Calculated properties

CaLaFeSnO6 (space group Pc)
functional: r2SCAN+rVV10
B_0: 175 GPa

Cu2Ga2Te3Se (space group C2)
functional: r²SCAN
enthalpy of formation: -0.4 eV atom⁻¹

(100)-oriented orthorhombic Ca2Ge surface
functional: r²SCAN
surface energy: 0.7 J/m^2

(0001)-oriented D019 Ti3In surface
functional: r²SCAN
surface energy: 1.9 J/m^2

(30-2)-oriented C6N4 surface (space group P21/c)
functional: r2SCAN+D4
surface energy: 0.1 J/m^2

Fe4Ti2O9 (space group Cc)
functional: r²SCAN
ρ: 5.02 g/cm³
E_compound − E_competing phases: 34 meV/atom
atomisation energy per atom: 5.83 eV atom⁻¹

rock-salt YSb
functional: r²SCAN
ρ: 5.84 g/cm³
E_compound − E_competing phases: -269 meV/atom
atomisation energy per atom: 4.73 eV atom⁻¹
D(E_F): 0.11 per eV per atom
observed: density 5.97 g/cm³ (cubic), cohesive energy 911 kJ/mol, or 4.72 eV per atom (heats of formation)

chalcopyrite BeSnAs2
functional: a photovoltaic cell's simulation (drift-diffusion, with HSE06's gap and AMSET on r2SCAN's bands)
optical-to-electrical conversion efficiency under 638 nm laser irradiation: 29.7 %
fill factor under 638 nm laser illumination: 78 %
I_sc per watt of incident laser power at 638 nm: 507 mA/W
open-circuit voltage under 638 nm laser illumination: 0.75 V

(100)-oriented LaPtCuGe2 surface (space group P4/nmm)
functional: r²SCAN
surface energy: 1.2 J/m^2

(001)-oriented CaAg2SnS4 surface (space group I-42m)
functional: r2SCAN+rVV10
remark: may be polar
surface energy: 0.9 J/m^2

Ag2Al2Te3Se (space group C2)
functional: r²SCAN
atomic volume: 29 Å³/atom

LaNiSn3 (space group Cmmm)
functional: r2SCAN+rVV10
enthalpy of formation: -0.6 eV atom⁻¹

(210)-oriented CaAs2 surface (space group Pna21)
functional: r²SCAN
surface energy: 0.3 J/m^2

brownmillerite Sr2In2O5
functional: the RPA on formation and cohesion (on r2SCAN's orbitals)
remark: from fcc In
RPA-calculated E_form: -2.39 eV atom⁻¹

(01-11)-oriented Ti3NbAl2 surface (space group P-3m1)
functional: PBEsol
surface energy: 2.3 J/m^2

(001)-oriented KCaP surface (space group P4/nmm)
functional: r²SCAN
VBM depth below vacuum: 2.5 eV

Zr5Sn3B (space group P63/mcm)
functional: r2SCAN+rVV10
shear elastic modulus: 84.9 GPa
elastic modulus: 206 GPa

Mg2CdZnS4 (space group I-42m)
functional: r2SCAN+rVV10
B_0: 66 GPa

scheelite ZrGeO4
functional: HSE06
calculated minimum direct band gap: 5.90 eV

TaCo4Be3 (space group P4/mmm)
functional: r²SCAN
calculated VBM–CBM gap: 0.0 eV

Ni2In-type Rb2S (space group P63/mmc)
functional: r²SCAN
B_0: 20 GPa

SrBiFeTiO6 (space group R3)
functional: r2SCAN+U
shear elastic modulus: 66 GPa
elastic modulus: 167 GPa

spinel MgIn2S4
functional: r2SCAN+rVV10
shear elastic modulus: 27 GPa
elastic modulus: 73 GPa

AgIn3P2Se2 (space group P-4m2)
functional: r2SCAN+rVV10
enthalpy of formation: -0.4 eV atom⁻¹